{"compound": "ordered Mg0.5Hg0.5Se", "space_group": "P3m1", "system": "-1.5% axial strain in the [1-100] direction", "method": "SevenNet-l3i5 (machine-learned potential)", "strain energy E_s [meV per atom]": 0.814, "σ (uniaxial, tension positive) [GPa]": -0.592}